First-principles data

Crystal, Space group, Functional, Net moment [μB per atom]
CsCu8, P-3m1, r²SCAN+rVV10, 0.00
nickeline (nickel arsenide), -, DFT-r2SCAN, 0.00
Ca2La2MgC9, Pn-3m, DFT-r2SCAN, 0.00
Ca6Cu16Al7, Fm-3m, DFT-r2SCAN, 0.00